First-principles data

According to r2SCAN+SOC, Zr5Hg in P4/mmm (same cell size and shape as Zr5Zn) has a density of states within about 0.2 eV of the Fermi level of 1.233 states/eV per atom.